Simulation summary

Crystal; Symmetry; Case; Functional; EA [eV]
Na2ThF6(11-20); P-31m; 5.6 Å thick layer; PBEsol; 1.9